rhombohedral RbCeSe$_2$ (R$\bar{3}$m), (11$\bar{2}$0) surface plane, t$_{film}$ = 4.3 Å | DFT-PBEsol | EA: 2.80 eV
trigonal As$_2$Se$_3$ (P$\bar{3}$m1), 2D slab, layer count 1 | DFT (LDA) | EA: 4.81 eV
SrTa2O6 (P-31m), (11-20) surface, 5.3 Å film | DFT-HSE06 | EA: 1.72 eV
LuSeO3F (P21/m), (010) surface, 3.4 Å film | r2SCAN+D4 | EA: 2.34 eV
MgHfPt2Sb2 (I-42d), (110) surface, 4.5 Å film | SCAN+rVV10 | EA: 4.10 eV
orthorhombic BaSnS$_3$ (Pnma), (010) surface plane, t$_{film}$ = 7.9 Å | r2SCAN+D3(BJ) | EA: 3.97 eV
half-Heusler VRuSb, (110) surface plane, t$_{film}$ = 12.7 Å | DFT-PBEsol | EA: 4.11 eV
tetragonal SrHN (I4mm), (110) surface plane, t$_{film}$ = 10.6 Å | rev-vdW-DF2 | EA: 1.86 eV